First-principles data

alpha-Al2O3 [R-3c], Ge on Al's site next to Zr on Al's site, charge +1, spin 1/2, about C3 symmetry, nucleus: Al with 6 O at 1.82 to 2.06 Å, 2.92 Å from the atom with the most spin, mean of 3 alike / HSE (remark: this charge is never the stable one) / ²⁷Al quadrupolar coupling constant -3.84 MHz / η_Q 0.88 / N↑ − N↓ in the atom's Voronoi cell -0.001 electrons / p-orbital spin population in the atom's PAW sphere -0.001 electrons
wurtzite aluminium nitride [P6₃mc], Sc(Al)-Ti(Al) associate, charge 0, spin 1/2, about Cs symmetry, nucleus: Al with 4 N at 1.85 to 1.90 Å, 3.19 Å from the atom with the most spin, mean of 2 alike / HSE / ²⁷Al quadrupolar coupling constant 2.54 MHz / η_Q 0.44 / N↑ − N↓ in the atom's Voronoi cell 0.004 electrons / p-orbital spin population in the atom's PAW sphere 0.001 electrons / d-orbital spin population in the atom's PAW sphere 0.001 electrons
polar orthorhombic hafnium(IV) oxide [Pca2₁], Al(Hf)-Al(Hf) associate, charge -1, spin 1/2, about C1 symmetry, nucleus: Al with 5 O at 1.87 to 2.18 Å, part of the defect, 2.73 Å from the atom with the most spin / r2SCAN on HSE06 geometries (remark: this charge is never the stable one; the electron may be partly the host's own) / ²⁷Al quadrupolar coupling constant 6.22 MHz / N↑ − N↓ in the atom's Voronoi cell -0.002 electrons
tetragonal germanium(IV) oxide, Al(Ge)-Si(Ge) associate, charge 0, spin 1/2, about Cs symmetry, nucleus: Al with 6 O at 1.84 to 2.01 Å, part of the defect, 2.01 Å from the atom with the most spin / PBEsol on HSE06 geometries / ²⁷Al quadrupolar coupling constant -4.17 MHz / N↑ − N↓ in the atom's Voronoi cell -0.004 electrons